Q: What does r²SCAN give for phosphorus replacing silicon at the interface between ZrSi2(010) and Si(001) (1.69×10¹⁴ per cm²) (remark: the contact is strongly strained; an idealized interface; this method failed its lab check)?
A: The relative energy E_rel on an interior Si lattice site (main interface site taken as zero) is 0.63 eV, the substitutional impurity energy in the seventh atomic plane of silicon, referenced to the principal interface site is 0.59 eV, the relative energy (Si site in the 3rd Si atomic layer vs. main interface site) is 0.43 eV, the solute energy relative to the main interface site (Si site, second atomic layer on the Si side) is 0.38 eV, the energy with respect to the main interfacial site when replacing Si in the first atomic layer of silicon is 0.02 eV and the site energy when replacing silicon in the second atomic layer of ZrSi2, with the main interface site taken as zero is 0.08 eV.

Q: What does r²SCAN with hybrid band edges give for amorphous Y0.8Ga0.2O1.5 on monolayer MoS2 (remark: a learned potential made the glass; this method failed its lab check)?
A: The conduction band offset (Y0.8Ga0.2O1.5 relative to MoS2) is 3.084 eV and the valence band offset (hole barrier) is 0.362 eV.

Task: estimate the r²SCAN+rVV10 with HSE06 band edges result for fcc Ag(100) on a tetragonal PdS(001) substrate (remark: this method failed a lab check: a barrier's change between two metals on one substrate).
Answer: electron Schottky barrier -0.07 eV and hole Schottky barrier 0.95 eV

Task: estimate the r²SCAN+rVV10 result for rhombohedral Ni3Se2(10-11) on a tetragonal Hf2Ge(101) substrate.
Answer: separation work 2.88 J/m², shortest film–substrate distance 2.28 Å and Φ(Ni3Se2) − Φ(Hf2Ge) 1.09 eV

Q: What does r²SCAN+rVV10 with HSE06 band edges give for the cubic BAs(110)/tetragonal InGaAs2(112) [zincblende (110)] interface?
A: The valence-band edge of BAs above that of InGaAs2 is 0.32 eV and the conduction-band edge of BAs above that of InGaAs2 is 1.52 eV.

Q: What does r²SCAN give for crystalline HfVN2 on amorphous Al2O3 with 7 O/nm² between them (remark: a learned potential made the glass; this method failed its lab check)?
A: The metal gate effective work function is 5.319 eV.

Q: What does r²SCAN+rVV10 give for orthorhombic ScAlN2(110) [wurtzite (10-10)] on a cubic Sc2O3(110) substrate?
A: The separation work is 2.26 J/m², the shortest film–substrate distance is 1.86 Å and the potential step due to the interface dipole is 0.36 eV.

Q: What does r²SCAN give for B0.6Ga0.4O1.5/GaP (remark: a learned potential made the glass; this method failed its lab check)?
A: The dielectric film density is 2.919 g/cm^3 and the ε_inf (insulator) is 2.429.

Task: estimate the r²SCAN result for crystalline TaZr on amorphous ZrO2 with 4.5 O/nm² between them (remark: a learned potential made the glass).
Answer: electrode work function (WF) after interface cleavage 3.739 eV and work of separation W_sep without relaxation 3.828 J/m²

Task: estimate the r²SCAN with hybrid band edges result for Hf0.6Sc0.4O1.31N0.33/4H-SiC (remark: a learned potential made the glass; this method failed a lab check: barrier for electrons).
Answer: conduction band offset (Hf0.6Sc0.4O1.31N0.33 relative to 4H-SiC) 0.143 eV

Q: What does r²SCAN+rVV10 give for I-42d CdSnP2(101) on I-42d ZnSnAs2(101), fit 3 (remark: not checked against measurements)?
A: The valence-band edge of CdSnP2 above that of ZnSnAs2 is -0.39 eV and the conduction-band edge of CdSnP2 above that of ZnSnAs2 is 0.16 eV.

Task: estimate the r²SCAN with HSE06 band edges result for YSi on F-terminated diamond(110) (remark: this method failed its lab check).
Answer: electron Schottky barrier 2.87 eV and hole Schottky barrier 2.42 eV

Task: estimate the r²SCAN+rVV10 with HSE06 band edges result for hexagonal ZrNi3(10-10) on a tetragonal AgInS2(110) substrate (remark: this method failed a lab check: a barrier's change between two metals on one substrate).
Answer: electron Schottky barrier -0.10 eV and hole Schottky barrier 1.55 eV

Q: What does r²SCAN give for Au on InGaP2(001)?
A: The interfacial energy per unit area (γ_int) is 0.38 J/m².

Q: What does r²SCAN with HSE06's opening give for an a-SiO2/largely crystalline HfO2 stack with a dipole layer of 75% Ba/25% Gd oxide (remark: a learned potential made the glass; 4f levels left out)?
A: The theoretical slab Eg is 4.658 eV.

Task: estimate the r²SCAN result for the ZrO2/crystalline Mo3Nb interface, with 7 interfacial O atoms per nm² (remark: a learned potential made the glass; this method failed its lab check).
Answer: metal gate effective work function 4.166 eV

Task: estimate the r²SCAN with HSE06 band edges result for Hf on InAlP2(001) (remark: this method failed a lab check: a barrier's change between two contacts on one III–V crystal; this method failed a lab check: a barrier's change between two nitrides or other such compounds on Si or Ge).
Answer: electron Schottky barrier 1.03 eV and hole Schottky barrier 1.20 eV

Q: What does HSE06 + spin-orbit coupling give for Si0.625Ge0.375/Si0.96875Sn0.03125 on Ge(001)?
A: The conduction-band edge of Si0.96875Sn0.03125 above that of Si0.625Ge0.375 is -0.237 eV, the valence-band edge of Si0.625Ge0.375 above that of Si0.96875Sn0.03125 is 0.135 eV, the theoretical bandgap of Si0.625Ge0.375 is 0.602 eV and the theoretical bandgap of Si0.96875Sn0.03125 is 0.500 eV.

Q: What does r²SCAN+rVV10 give for hexagonal La(0001) on a monoclinic MgGeO3(11-1) substrate?
A: The shortest film–substrate distance is 2.34 Å and the potential step due to the interface dipole is -0.84 eV.

Q: What does r²SCAN+rVV10 give for a film of Pt(001) on Si3N4(10−10) (β-silicon nitride type)?
A: The vertical distance across the interface is 1.91 Å.

Q: What does r²SCAN+rVV10 with HSE06 band edges give for a film of Pt(111) on SiO2(100) (rutile type)?
A: The electron Schottky barrier is 3.18 eV.
Measurements on Pt on SiO2 (amorphous) find a Schottky barrier for electrons of 4.3 eV (film, internal photoemission).

Task: estimate the r²SCAN+rVV10 result for Pnma Co2Si(101) on F-43m BAs(110) (remark: this method failed a lab check: work of separation).
Answer: separation work 2.79 J/m²

Task: estimate the r²SCAN+rVV10 with HSE06 band edges result for the grossite CaAl4O7(100)/monoclinic CaGa4O7(100) interface.
Answer: valence-band edge of CaAl4O7 above that of CaGa4O7 -0.22 eV and conduction-band edge of CaAl4O7 above that of CaGa4O7 1.18 eV

Task: estimate the r²SCAN with HSE06's opening result for the amorphous-SiO2/mostly crystalline HfO2 interface with an oxide layer of Ta and Y in a 50:50 ratio at a dose of 3.6×10¹⁴ cations per cm² (remark: a learned potential made the glass; this method failed its lab check).
Answer: theoretical slab Eg 4.892 eV